Computed values

With PBEsol, we obtain for the strontium indium oxide Sr3InO (No. 194) a bulk modulus B of 34 GPa.

Calculations on the (100) surface of Hf4CN (I41md) (7.5 Å film) with BEEF-vdW (remark: doubtful: it includes the strain energy of another functional's geometry) yield a surface energy of 2.38 J/m^2.

With r2SCAN, we obtain for SrCaAuAl intermetallic (No. 38) a volume of 29.3 Å3/atom.

With r2SCAN, we obtain for Sr3PtPd8 intermetallic (No. 12) a length of lattice vector a of 9.473 Å, a cell length b of 5.468 Å and a lattice parameter c of 9.483 Å.

Calculations on AuAg2 intermetallic (No. 70) with PBEsol yield a density of states N(E) averaged over approximately E_F ± 0.4 eV of 0.289 states/eV per atom.

With PBEsol+DMFT, we obtain for Cr3Ge (Pm-3n) a largest lasting magnetic moment of any d shell in the paramagnetic regime of 0.169 Bohr magnetons, a max. instantaneous d moment of 1.956 Bohr magnetons and a QP mass enhancement of 1.279.

With PET-OMat-S (machine-learned potential), we obtain for Co at the Pt position (Co_Pt) in platinum palladium indium germanide PtPd4InGe (No. 123) (1 out of 4) a substitutional energy of 1.27 eV.

With rev-vdW-DF2, we obtain for a neutral vacancy on the Al sublattice (V_Al) (4-fold site) in Ga3AlN2P2 (No. 1) (32-atom supercell, referenced to the pure elements) (remark: doubtful: it includes the strain energy of another functional's geometry) a ΔE_f of 2.36 eV.

Calculations on the (11-20) face of calcium plutonium oxide CaPuO4 (No. 166) (t_film = 7.7 Å) with PBEsol+U (remark: doubtful: it includes the strain energy of another functional's geometry) yield a surface energy of 0.77 J/m^2.

Calculations on the vanadium boride VB2 (No. 164) with r2SCAN yield a density of states N(E) averaged over approximately E_F ± 0.4 eV of 0.374 states/eV per atom.

With HISS, we obtain for a 2D sheet of TeAsCl (remark: doubtful) an ionisation energy of 7.85 eV.

With HSE06, we obtain for Ga at the Sn position (Ga_Sn) in Cu2HgSnSSe3 (No. 8) (1 out of 4) a substitutional energy of -0.21 eV.

With HSE06, we obtain for the (11-20) surface of HfZrB4 (P6/mmm) (7.9 Å film) (remark: doubtful: it includes the strain energy of another functional's geometry) a surface energy of 3.86 J/m^2.

Calculations on Zn substituting for Ge (4-fold site) in La2AgCu4Ge3 (P-4m2) (1 in 12) with r2SCAN yield a length of lattice vector a of 4.292 Å, a lattice parameter c of 9.998 Å, a doped-site bond distance d_avg, averaged over the 4 nearest neighbours of 2.601 Å and a relative change in volume per atom of 0.105 %.

Calculations on the (110) surface of Tl2RuCl2Br4 (C2/m) (11.3 Å film) with r2SCAN yield a surface energy of 0.08 J/m^2.

Calculations on a neutral In vacancy in ScPd5In2 (I4/mmm) (32-atom cell, from the pure elements) with r2SCAN yield a ΔE_f of 1.22 eV.

Calculations on vanadium at the Ru position in calcium ruthenium oxide Ca6RuO8 (No. 225) (1 out of 4) with PBEsol+DMFT yield a largest lasting magnetic moment of any d shell in the paramagnetic regime of 1.794 Bohr magnetons and a max. instantaneous d moment of 2.115 Bohr magnetons.

Calculations on Na at the Ge position (Na_Ge) (6-fold site) in gamma-Ge3N4 (No. 227) (1 out of 12) with PBEsol (remark: doubtful) yield a substitutional energy of 5.52 eV.

Calculations on a (010) slab of hafnium zinc silicide Hf2ZnSi (approximately 9 Å thick, indexed in the unit cell of the ordered structure) with PBEsol yield a calculated band gap of 0.00 eV.

Calculations on the cadmium mercury zinc selenide CdHg2Zn2Se5 (No. 44) with PBEsol (remark: without LO-TO splitting) yield a highest optical phonon frequency at Γ of 210 1/cm.

Calculations on ordered W1.5Mo0.5Cr(101) surface (No. 123) (t_film = 11.6 Å) with MACE-MPA-0 (machine-learned potential) yield a surface energy of 3.46 J/m^2.

With PBEsol+SOC, we obtain for a (010) slab of zirconium oxide Zr2O (~8 Å thick, outermost Zr replaced by Hf) a density of states N(E) averaged over approximately E_F ± 0.2 eV of 1.007 states/eV per atom.

Calculations on Ta at the In position (Ta_In) in Bi2Te3-type In2Te3 (No. 166) (1 out of 14) with r2SCAN+rVV10+SOC yield a density of states N(E) averaged over approximately E_F ± 0.4 eV of 0.242 states/eV per atom.

Calculations on the (11-20) face of nickel fluoride NiF3 (No. 148) (t_film = 12.0 Å) with HISS yield a total magnetic moment per atom of 0.25 μB/atom.